DFT results

With HSE06 on r2SCAN+rVV10 geometries, we obtain for a rutile TiO$_{2}$/GeO$_{2}$ (001) superlattice (3 and 3 cation planes in turn, stress-free) (remark: not checked against measurements) a total energy referenced to 0.5 rutile-phase TiO$_{2}$ plus 0.5 rutile-phase GeO$_{2}$ of 97.2 meV per formula unit.